Calculated properties

FeRh₄Si₂ (R-3m) | TPSS | mean density of states in a window of roughly ±0.2 eV centred on EF 0.301 states/eV per atom | DOS spin polarization near EF 18.78 % | maximum spin magnetic moment on a single atom 3.057 μ_B
Ti₄CoAl₃ (Cm), -1% (001) biaxial strain | PET-OMat-S (machine-learned potential) | E(ε) − E(0) 1.409 meV atom⁻¹ | average of the two in-plane principal stresses (tension taken as positive) -1.393 GPa
Ag₂NiAu (P4/mmm) | MVS | computed electronic band gap 0.0 eV
Pb₃Au₂Zn₂P₄ (P-3m1) | DFT (PBEsol) | atomic volume 21 Å^3/atom
Al₂SeSCl₂ (Pm) | MN12-SX | onset energy of strong light absorption (abs. coeff. 10/μm) 5.599 eV | spectral reflectance at 589 nm 11.05 % | refractive index at a wavelength of 589 nm 1.996 | 589 nm extinction coefficient 0.000 | refractive index at a wavelength of 193 nm 2.982 | 193 nm extinction coefficient 0.546
NaCl-type potassium bromide, +3% strain applied along the [111] axis | PET-MAD-S 1.6+D3(BJ) (machine-learned potential) | E(ε) − E(0) 1.611 meV atom⁻¹ | tension-positive uniaxial stress 0.498 GPa
Cu₉Cd₂Ge (P4/mmm) | r2SCAN meta-GGA | atomic volume 13 Å^3/atom
BaYSe₂H (P4/mmm), in the BaYSe₂F lattice | HSE06 hybrid DFT | bulk modulus B 46 GPa
SnGe₂SiSe₈ (P-4), +1% (100) biaxial strain, out-of-plane dimension fixed | HSE12 | computed direct band gap 3.031 eV
C₄H₈N₁₀O₈ (P-1), pressure: 1.5 GPa | r2SCAN+rVV10 (remark: doubtful) | conduction-band effective mass 4.21 m_e
wurtzite ZnO (P63mc), +2.4% biaxial strain in the (10-10) plane | SCAN+rVV10 | conduction-band effective mass 0.17 m_e [measured: unstrained ZnO (wurtzite, P63mc): electron mass = 0.28 m_e (isotropic)]
Sr₂PdGa₃ (P6₃/mmc) | r2SCAN meta-GGA | ρ_calc 6.187 g/cm^3 | mean distance to the closest neighbouring atom 2.893 angstrom | lattice parameter a 5.853 angstrom | unit cell dimension c 8.882 angstrom | shortest Pd nearest-neighbor distance 2.721 angstrom
ZrRu₅Si₄ (P4/mmm) | CHGNet 0.3.0 (machine-learned potential) | atomic volume 14 Å^3/atom
CuAgSc2S3Te (Cm), on the lattice of CuAgAl2S3Te | rMS-RPBEl | conduction-band effective mass 0.67 m_e
Y₂AuMg (Fm-3m), in the Y₂AuZn lattice | PET-MAD-S 1.6 (machine-learned potential) | polycrystalline longitudinal sound velocity 3.972 km/s | vt (polycrystal) 1.873 km/s | Debye temperature from elastic wave velocities 221.3 K
Nb₄W₂RuCu (R-3m) | r2SCAN meta-GGA | atomic volume 16 Å^3/atom
Kr (Fm-3m), at 1.5 GPa | HSE06+D3 | lattice parameter a 5.426 angstrom | ρ_calc 3.485 g/cm^3 | mean distance to the closest neighbouring atom 3.836 angstrom | shortest Kr nearest-neighbour distance 3.836 angstrom | longest Kr–neighbour distance in the first coordination sphere 3.836 angstrom | volumetric change -26.80 % [measured: Kr (fcc, Fm-3m) at ambient pressure: a = 5.721 Å; Kr (solid, Fm-3m) at ambient pressure: density = 2823 kg/m³ (solid at melting point)]
Cu2InGaO4 (R-3m) | r2SCAN meta-GGA | bulk modulus B 152 GPa
ordered SnS₁.₅Se₀.₅ (P3m1), +3% (0001) biaxial strain | r2SCAN+D3(BJ) | hole conductivity effective mass (directional harmonic mean) 0.481 m_e | E(ε) − E(0) 18.67 meV atom⁻¹ | average of the two in-plane principal stresses (tension taken as positive) 4.063 GPa
C₄O₆ (P2₁/c) | r2SCAN+D3(BJ) | conduction-band effective mass 0.75 m_e
Na₂ReF₆ (P-3m1) | DFT-LDA | computed electronic band gap 0.8 eV
H₂ZnF₄ (C2/m) | HSE06+D3(BJ) | computed electronic band gap 7.0 eV
Mn₂Fe₃GaS₈ (R-3m) | HSE06 hybrid DFT | magnetic moment per atom 0.9 μB/atom
Hf₃AuN (Pm-3m), +2% (110) biaxial strain | r2SCAN+D3(BJ)-ATM | mean density of states in a window of roughly ±0.2 eV centred on EF 0.526 states/eV per atom | E(ε) − E(0) 12.52 meV atom⁻¹ | average of the two in-plane principal stresses (tension taken as positive) 5.880 GPa